Computed values

LDA predicts that Ti2SiMoC4 [P3m1] has a density of states within about 0.4 eV of the Fermi energy of 0.399 states/eV per atom.
MS0 gives a neutral Hf vacancy in HfRu2In [P4/mmm] (32-atom cell) a density of states within about 0.4 eV of the Fermi energy of 0.779 states/eV per atom.
PBEsol gives Ni9Ti2Zr4 [No. 8] a density of states within about 0.4 eV of the Fermi energy of 0.816 states/eV per atom.
HSE06 gives Te substituting for Se in Y8SiSe3S4 [R-3m] (1 in 6) a density of states within about 0.4 eV of the Fermi energy of 0.308 states/eV per atom.
r2SCAN+rVV10 gives a neutral platinum-on-tin antisite (Pt_Sn) in SnPt6Mg [No. 123] (32-site supercell) a density of states within about 0.4 eV of the Fermi energy of 0.761 states/eV per atom.
HSE06 gives copper replacing gold (Cu_Au) (next to 11 Au and 1 Ir) in Au8Ir [No. 139] (4.17% Cu doping) a density of states within about 0.4 eV of the Fermi energy of 0.391 states/eV per atom.
WC predicts that a neutral rhodium-on-germanium antisite (Rh_Ge) in Al6RhGe2 [No. 157] (54-site supercell) has a density of states within about 0.4 eV of the Fermi energy of 0.269 states/eV per atom.
MS1 gives In2Sb4TeSe7 [No. 6] a density of states within about 0.4 eV of the Fermi energy of 0.369 states/eV per atom.
r2SCAN+rVV10 gives lithium replacing nickel (Li_Ni) in Al3NiPtCo [No. 123] (on 1 of 8 sublattice sites) a density of states within about 0.4 eV of the Fermi energy of 0.398 states/eV per atom.
r2SCAN predicts that selenium replacing tellurium (Se_Te) in ZnY6Te2 [No. 189] (on 1 of 6 sublattice sites) has a density of states within about 0.4 eV of the Fermi energy of 1.167 states/eV per atom.
r2SCAN predicts that I substituting for Se in Se [Pm-3m] (1 in 32) has a density of states within about 0.4 eV of the Fermi energy of 0.510 states/eV per atom.
PBEsol gives Cu4Sr2GeP3 [No. 115] a density of states within about 0.4 eV of the Fermi energy of 0.294 states/eV per atom.
PBEsol gives a neutral copper-on-aluminum antisite (Cu_Al) (site 1 of 3) in Al6CuPt [No. 123] (32-site supercell) a density of states within about 0.4 eV of the Fermi energy of 0.375 states/eV per atom.
AM05 gives Ta2LaN4 [No. 63] a density of states within about 0.4 eV of the Fermi energy of 0.178 states/eV per atom.
HISS predicts that TaW3S5Se3 [P1] has a density of states within about 0.4 eV of the Fermi energy of 0.174 states/eV per atom.
r2SCAN predicts that iron replacing rhodium (Fe_Rh) in RhIr2Cr [No. 40] (on 1 of 8 sublattice sites) has a density of states within about 0.4 eV of the Fermi energy of 0.895 states/eV per atom, a degree of spin polarisation around E_F of 30.99 %, a net spin magnetisation per cell of 14.63 Bohr magnetons and a largest single-site spin moment (m_max) of 3.268 Bohr magnetons.
r2SCAN predicts that zinc replacing aluminum (Zn_Al) (site 2 of 2) in Al2CuAg3 [No. 156] (on 1 of 8 sublattice sites) has a density of states within about 0.4 eV of the Fermi energy of 0.254 states/eV per atom.
HSEsol predicts that BiSc2La2Sb [No. 107] has a density of states within about 0.4 eV of the Fermi energy of 0.946 states/eV per atom.
r2SCAN+rVV10 predicts that a neutral sulfur-site vacancy (V_S) (next to 2 Nb and 1 Ni) in Nb2NiS6 [No. 12] (27-site supercell) has a density of states within about 0.4 eV of the Fermi energy of 0.250 states/eV per atom.
PBEsol predicts that Cu3Zn5Au3 [No. 8] has a density of states within about 0.4 eV of the Fermi energy of 0.262 states/eV per atom and an excess enthalpy over a mechanical mixture of C2/m Au3Cu8 and C2/m Au3Zn8 of -53.27 meV atom⁻¹.
LDA predicts that TaMo4Se10 [P1] has a density of states within about 0.4 eV of the Fermi energy of 0.382 states/eV per atom.
vdW-DF-cx gives rhenium replacing tungsten (Re_W) in Rh3W [No. 194] (25% Re doping) a density of states within about 0.4 eV of the Fermi energy of 0.784 states/eV per atom.
r2SCAN predicts that SnAuBa [No. 63] has a density of states within about 0.4 eV of the Fermi energy of 0.785 states/eV per atom.
HISS gives tetragonal germanium monophosphide [No. 107] a density of states within about 0.4 eV of the Fermi energy of 0.204 states/eV per atom.